Within r2SCAN+U, RbMnP3O9 [Pnma] is found to have an occupation n_2p per O atom of 5.0 and an occupied O 2p band centre relative to the VBM of -4.24 eV.